Calculated properties

Y3LuCu4C4 (space group I-42m)
functional: DFT-HSE06
mixing energy relative to YCuC and LuCuC in the P42/mmc structure: 0.620 meV/atom